DFT results

| Compound | Space group | Method | Ti 3d projected DOS at the Fermi level (states/eV per Ti atom) | Cr 3d projected DOS at the Fermi level (states/eV per Cr atom) | Rh 4d projected DOS at the Fermi level (states/eV per Rh atom) | Al 3p projected DOS at the Fermi level (states/eV per Al atom) |
|---|---|---|---|---|---|---|
| AlRhCrTi | F$\bar{4}$3m | DFT-r2SCAN | 0.83 | 1.73 | 0.31 | 0.074 |